DFT results

[Stillinger-Weber (force field)] Hg6S5Te [P3m1]: Hill shear modulus = 20.81 GPa, E_VRH = 56.26 GPa, C11 = 91.06 GPa, C12 = 50.61 GPa, C13 = 46.82 GPa, C33 = 98.26 GPa